CHNH2 adsorbed on Ir(111) precovered with 9.7 F per nm², 1.03 nm² cell
functional: rev-vdW-DF2
remark: this method missed its lab check on clean surfaces
formation energy relative to CH4(g), NH3(g) and H2(g): -0.88 eV
E_ads − E_ads(clean surface), positive if weaker: -1.08 eV

Ru(10-15) with adsorbed CH3CHC(C)O
functional: optB88-vdW//rev-vdW-DF2
remark: the same calculation in rev-vdW-DF2 missed its lab check
formation energy relative to CH4(g), H2O(g) and H2(g): 2.47 eV

acac adsorbed on Mo(321), acac: acetylacetonate
functional: optB88-vdW//rev-vdW-DF2
remark: the same calculation in rev-vdW-DF2 missed its lab check
formation energy relative to CH4(g), H2O(g) and H2(g): 1.83 eV

O at an interstitial site in amorphous Ga-Zn oxide (Ga:Zn = 5:1 at. ratio), at a site where it rests at charge 0 as a peroxide ion, with O bonded to Ga at 1.84 Å, and O bonded to Ga at 1.87 Å, Ga at 1.93 Å, Fermi level at the conduction band minimum, against ½O2
functional: DD-PBE0
remark: a learned potential made the glass; not checked against measurements, and a related check on crystals missed; a single hole may be bound too weakly; one site in one model; a lower form of another sort isn't counted
defect formation energy E^f[X^q] for q = -1: -0.49 eV

N_O defect in melt-quenched amorphous InGaZnO4 (quench rate: 3 K/ps), at an O site originally bonded to Ga at 1.85 Å, Zn at 1.96 Å, In at 2.16 Å, In at 2.38 Å, Fermi level at the conduction band minimum, against ½N2 and ½O2
functional: HSE06
remark: a learned potential made the glass; not checked against measurements, and a related check on crystals missed; one site in one model
defect formation energy E^f[X^q] for q = +1: 5.87 eV
defect formation energy E^f[X^q] for q = -1: 3.30 eV

Mo(NH2)(PF3)* on the Mo/N-terminated β-Mo2N(001) surface
functional: optB88-vdW//rev-vdW-DF2
remark: the same calculation in rev-vdW-DF2 missed its lab check; some starts fell apart, so it may be short-lived
formation energy referenced to solid Mo and gas-phase HF, PH3, NH3 and H2: -2.92 eV

H adatom on Rh(211)
functional: RPBE//rev-vdW-DF2
remark: the same calculation in rev-vdW-DF2 missed its lab check
E_form (ref. H2(g)): -0.43 eV

SiHCl2 adsorbed on Si-terminated CoSi2(111) precovered with 16.1 Si per nm², 1.12 nm² cell
functional: optB88-vdW//rev-vdW-DF2
remark: the same calculation in rev-vdW-DF2 missed its lab check on clean surfaces
formation energy relative to HCl(g), SiH4(g) and H2(g): -2.47 eV
E_ads − E_ads(clean surface), positive if weaker: 0.19 eV

CHCHCHCC adsorbed on Al-terminated Al3Ta(110)
functional: r2SCAN+rVV10//rev-vdW-DF2
remark: the same calculation in rev-vdW-DF2 missed its lab check
energy of formation from CH4(g) and H2(g): 7.25 eV

an O vacancy near the interface of Si4O5N2 on Si(001), 3.4 Å into the amorphous Si4O5N2 from interface 2, at a site bonded to 2 Si, Fermi level at the VBM of Si, against O2 molecules
functional: r2SCAN
remark: one site in one model; not checked against measurements
E^f (q = +2): 7.82 eV
E^f (q = +1): 7.50 eV
E^f (q = 0): 6.05 eV

CH3CH2CH2 adsorbed on Mo/Si-terminated tetragonal MoSi2(110)
functional: rev-vdW-DF2
remark: this method missed its lab check
energy of formation from CH4(g) and H2(g): 1.41 eV

AlHI adsorbed on Al/Sc-terminated Al3Sc(111)
functional: r2SCAN+rVV10//rev-vdW-DF2
remark: the same calculation in rev-vdW-DF2 missed its lab check
E_form (ref. Al(s), HI(g)): -1.99 eV